First-principles data

r2SCAN+rVV10 gives rutile TiO2 with 1 Ga for Ti and 1 P for Ti in 16 formula units (lowest arrangement found, stress-free, space group P1, the ideal rutile cell's axes a ≤ b) (remark: not checked against measurements; the rutile cell can't hold a distortion that may lower it) an a-axis length of 4.612 Å, a cell length b of 4.624 Å, a c lattice parameter of 2.939 Å, a volume per formula unit of 31.33 Å^3 and a greatest deviation of any interaxial angle from 90° of 0.8 deg.
PBEsol predicts that Sr$_5$Ti$_4$O$_{13}$ in the Ruddlesden-Popper structure with 4 substitutional Ba on the Sr sublattice per 2-formula-unit cell (lowest arrangement found, stress-free, space group Fmm2, the ideal Ruddlesden-Popper cell's axes a ≤ b) (remark: not checked against measurements) has an a-axis length of 3.935 Å, a cell length b of 3.935 Å, a c lattice parameter of 36.058 Å, a volume per formula unit of 279.23 Å^3 and a ⟨B–X–B⟩ angle (B = octahedral cation, X = bridging anion) of 176.6 deg.
r2SCAN+rVV10 gives a (111) MgO/ZnO superlattice in the rock-salt structure (alternating 3 and 1 cation layers, zero stress, space group R-3m, pseudocubic axes with a ≤ b ≤ c) (remark: not checked against measurements) an a-axis length of 4.206 Å, a cell length b of 4.206 Å, a c lattice parameter of 4.206 Å, a volume per formula unit of 18.60 Å^3 and a greatest deviation of any interaxial angle from 90° of 0.1 deg.
PBEsol gives planar-constrained hexagonal h-AlN with 8.33% of the cations replaced by Zn and 8.33% by Zr (on a wurtzite-phase (0001) template at -3% epitaxial strain, single quasirandom Al$_{40}$Zn$_4$Zr$_4$N$_{48}$ supercell) (remark: not checked against measurements) a cell length a of 3.076 Å and a c-axis lattice constant of 4.763 Å.
r2SCAN+rVV10 gives rock salt-type Al$_{0.67}$Sc$_{0.33}$N:Zn,Ti (8.33% Zn, 8.33% Ti, relative to all cations) (0 GPa, Al$_{24}$Sc$_{16}$Ti$_4$Zn$_4$N$_{48}$ quasirandom supercell, single configuration) (remark: not checked against measurements) a cell length a of 4.250 Å.
r2SCAN+rVV10 gives NaCl-type MgO supercell (16 f.u.) with 2 Nb and 6 Li substituting for Mg (lowest arrangement found, stress-free, space group Fmmm, pseudocubic axes a ≤ b ≤ c) (remark: not checked against measurements) an a-axis length of 4.128 Å, a cell length b of 4.228 Å, a c lattice parameter of 4.228 Å, a volume per formula unit of 18.45 Å^3 and a greatest deviation of any interaxial angle from 90° of 0.3 deg.
r2SCAN+rVV10 predicts that zinc blende GaN co-doped with 6.25% Mg and 2.08% W on the cation sites (0 GPa, Ga$_{44}$Mg$_3$WN$_{48}$ quasirandom supercell, single configuration) (remark: not checked against measurements) has a cell length a of 4.509 Å.
LDA gives Cd-doped layered hexagonal ZnO (8.33% of cation sites, layers held flat) (on a wurtzite-phase (0001) template at 0% epitaxial strain, single quasirandom Zn$_{44}$Cd$_4$O$_{48}$ supercell) (remark: not checked against measurements) a cell length a of 3.218 Å and a c-axis lattice constant of 4.829 Å.
LDA gives La-doped rocksalt Zn$_{0.67}$Mg$_{0.33}$O with La on 4.17% of cation sites and charge-compensating cation vacancies on 2.08% (0 GPa, Zn$_{29}$Mg$_{16}$La$_2$O$_{48}$ quasirandom supercell, single configuration) (remark: not checked against measurements) a cell length a of 4.250 Å.
LDA predicts that phosphorus-doped TiO$_2$ (anatase) with titanium vacancies (Ti sites per 16 f.u.: 4 substituted, 1 empty) (most favorable arrangement found, P1 symmetry, no external stress, a ≤ b in the ideal anatase frame) (remark: not checked against measurements) has an a-axis length of 3.719 Å, a cell length b of 3.956 Å, a c lattice parameter of 9.549 Å, a volume per formula unit of 35.12 Å^3 and a greatest deviation of any interaxial angle from 90° of 0.7 deg.
r2SCAN predicts that Be/Hf co-substituted wurtzite GaN with cation-site fractions of 8.33% Be and 8.33% Hf (0 GPa, Ga$_{40}$Be$_4$Hf$_4$N$_{48}$ quasirandom supercell, single configuration) (remark: not checked against measurements) has a cell length a of 3.192 Å and a c-axis lattice constant of 5.158 Å.
r2SCAN+rVV10 gives Sn-doped rocksalt Zn$_{0.67}$Mg$_{0.33}$O with Sn on 4.17% of cation sites and charge-compensating cation vacancies on 4.17% (0 GPa, Zn$_{28}$Mg$_{16}$Sn$_2$O$_{48}$ quasirandom supercell, single configuration) (remark: not checked against measurements) a cell length a of 4.249 Å.
r2SCAN gives orthorhombic Pca2_1 ZrO$_2$:Mg (3.12% of cation sites) with compensating vacancies on 1.56% and additional uncompensated vacancies on 3.12% of the O sites (0 GPa, Zr$_{31}$MgO$_{61}$ quasirandom supercell, single configuration) (remark: not checked against measurements) a cell length a of 5.257 Å, a b-axis length of 5.070 Å and a c-axis lattice constant of 5.097 Å.
optB88-vdW predicts that trigonal SnS$_2$ (P-3m1, No. 164) (1T polytype) has a cell length a of 3.710 Å and a c lattice constant of 5.908 Å.
PBEsol gives rock salt AlN with In on 16.7% of the cation sites and Gd on 16.7% of the cation sites (stress-free, one quasi-random Al32In8Gd8N48 cell) (remark: not checked against measurements) a cell length a of 4.378 Å.
r2SCAN+rVV10 gives rock-salt MgO with 4 Be for Mg in 16 formula units (one quasi-random cell, (111) film clamped to the lattice of VN, space group P1, pseudocubic axes a ≤ b ≤ c) (remark: not checked against measurements; for one orientation of the dopants; the film keeps a shear from its dopants' order) an a-axis length of 4.093 Å, a cell length b of 4.118 Å and a c lattice parameter of 4.193 Å.